Tin incorporated on the cobalt sublattice in L12 TaCo3 [Pm-3m] (1 out of 24) was studied in LDA, where its density of states within about 0.4 eV of the Fermi level equals 1.036 states/eV per atom.
Within GAM, Ge3Si2C [P3m1] (remark: doubtful: it includes the strain energy of another functional's geometry) is found to have a formation energy of 0.54 eV/atom.
The (11-20) face of AlSnO3 [P-31m] (t_film = 5.0 Å) was studied in PBEsol, where its ionization potential equals 6.87 eV.
Within r2SCAN+rVV10, the (101) surface of Co2Fe [I4/mcm] (8.6 Å film) is found to have a density of states within about 0.2 eV of the Fermi level of 0.766 states/eV per atom, a spin polarisation near the Fermi level of -65.62 % and a largest spin moment on one atom of 3.048 μB.
The (11-20) face of ordered InP0.75As0.25 [R3m] (t_film = 6.3 Å) was studied in r2SCAN, where its ionization potential equals 5.35 eV.
Within LDA, Sr3CoC3P3 [P63/m] (remark: doubtful: it includes the strain energy of another functional's geometry) is found to have a formation energy of -0.18 eV/atom.
AuAgGe4P4 [P2/c] was studied in BEEF-vdW, where its density of states within about 0.4 eV of the Fermi level equals 0.326 states/eV per atom.
A sheet of ordered Hf0.25Zr0.75S2 [R-3m] (2 monolayers) was studied in HSE06+D3, where its ionization potential equals 7.05 eV.
Within rVV10, the (111) face of fluorite-type NpH2 (t_film = 11.8 Å) (remark: not the ground state) is found to have a work function of 3.42 eV.
A neutral scandium-on-rhodium antisite defect (site 1 of 3) in La2ScRh4P3 [P-4m2] (30-atom cell, chemical potentials of the pure elements) was studied in PET-OMat-S (machine-learned potential), where its formation energy equals 0.06 eV.
Within rSCAN, ordered MgHf0.5Zr0.5RhGa [P-4m2] is found to have a computed band gap of 0.00 eV.
Within r2SCAN+rVV10, rhenium incorporated on the nickel sublattice in ZrNi2Si2 [I4/mmm] (1 out of 10) is found to have a substitution energy of 1.35 eV.